- B2 NdCd (100) on rhombohedral magnesium carbonate (10-14): r2SCAN+rVV10 with HSE06 band edges (remark: this method failed a lab check: a barrier's change between two metals on one substrate; 4f levels left out) electron injection barrier 1.26 eV, hole injection barrier 5.89 eV
- tetragonal Pd4Se (001) on chalcopyrite CaGeN2 (110): r2SCAN+rVV10 with HSE06 band edges (remark: this method failed a lab check: a barrier's change between two metals on one substrate) electron injection barrier 2.62 eV, hole injection barrier 1.39 eV